1. Sn_In + H near the a-Al<sub>2</sub>O<sub>3</sub>/bixbyite-In<sub>2</sub>O<sub>3</sub>(001) interface, 3.7 Å from interface 1, on the bixbyite In<sub>2</sub>O<sub>3</sub> side: HISS (remark: one site in one model; not checked against measurements) defect passivation energy for atom exchange with H<sub>2</sub> molecules at a mid-gap Fermi level in bixbyite-type In<sub>2</sub>O<sub>3</sub> (negative when exothermic) -1.08 eV
2. Al on Si's site with added H near the interface of nitrided SiO2 on the polar faces of 4H-SiC, 3.1 Å into the 4H-SiC from interface 1, the Si face, (0001), of 4H-SiC against nitrided SiO2: DFT-r2SCAN (remark: one site in one model; not checked against measurements) energy of the passivation reaction with atoms taken from or returned to H<sub>2</sub> molecules, for a Fermi level in the middle of the 4H-SiC band gap (negative when exothermic) 0.62 eV
3. oxygen-vacancy–hydrogen complex near the interface of an amorphous SiO<sub>2</sub> film on amorphous InGaZnO<sub>4</sub>, in the amorphous InGaZnO<sub>4</sub>, 0.8 Å away from interface 1: DFT-HSE06 (remark: one site in one model; a lower structure may be missing; the passivant doesn't stay bonded at the defect; includes a wider rearrangement of the stack; not checked against measurements) energy change on passivation, atoms exchanged with H<sub>2</sub> molecules, Fermi level at midgap of amorphous InGaZnO<sub>4</sub> (negative if exothermic) -2.16 eV